Simulation summary

LAK on r2SCAN geometries predicts that a Zn atom (bonded to 5 O at 1.96 to 2.16 Å) in low-density amorphous InGaZnO<sub>4</sub> (5.24 g/cm³) (defect-free, quenched sample 2) (remark: such values missed their lab check; a learned potential made the glass) has a nuclear quadrupole coupling constant C_Q of ⁶⁷Zn of 12.6 MHz.